Calculations on trigonal ordered Sc0.5In0.5N [P3m1] with GGA-PBE (remark: without LO-TO splitting) yield a highest-frequency Γ mode without LO–TO splitting of 548 cm-1.
With PET-MAD-S 1.6 (machine-learned potential), we obtain for Al6PAs5 [Cm] a θ_D^el of 401.9 K.
With PBE+D3(BJ), we obtain for hexagonal TaReS2Te2 [P-6m2] a V/N of 21.1 Å^3/atom.
Calculations on tetragonal Co3Au3PdZn [P4mm] with GGA-PBEsol yield a net spin moment of 0.68 μ_B/atom.
With MACE-MPA-0+D3(BJ) (machine-learned potential), we obtain for rhombohedral InAlO3 [R32] a bulk elastic modulus of 194 GPa.
Calculations on rhombohedral ScInAl2O6 [R3] with GGA-PBEsol yield an enthalpy of formation of -2.86 eV/atom.
Calculations on MoReS3Se [P3m1] (-0.5% biaxial strain in the (0001) plane) with PBE+D3(BJ) yield a density of electronic states g(E) within roughly 0.2 eV on either side of the Fermi level of 0.386 states/eV per atom, a strain energy E_s of 0.493 meV per atom and an average in-plane stress (σ_xx + σ_yy)/2 (tensile > 0) of -0.930 GPa.
Calculations on AlNbCSi [R3m] with SevenNet-l3i5 (machine-learned potential) (remark: doubtful: it relaxed to a cell whose proportions differ from the given one's by over 8%) yield a V/N of 13.2 Å^3/atom.
Calculations on AgZn2GaS4 [Pmn21] (on the lattice of AgCd2GaS4) with GGA-PBE yield a calculated E_g of 1.17 eV.
Calculations on a sheet of GaTe (+0.75% uniaxial strain along a shortest lattice vector) with GGA-PBEsol yield an ionization energy of 5.35 eV.
Calculations on orthorhombic Hf3N2O3 [Cmcm] (-1.5% uniaxial strain along [100]) with GGA-PBEsol yield a length of lattice vector a of 3.962 Å, a b-axis length of 10.54 Å, a unit-cell edge length c of 10.54 Å, a calculated density of 9.228 g/cm³, a ⟨d_NN⟩ of 2.075 Å and a shortest O nearest-neighbour distance of 2.063 Å.
Calculations on TaHfCN [R3m] with GGA-PBEsol yield a calculated density of 14.26 g/cm³, a ⟨d_NN⟩ of 2.219 Å, a length of lattice vector a of 3.163 Å and a ⟨d_NN⟩ (Hf site, 6-fold coordination) of 2.257 Å.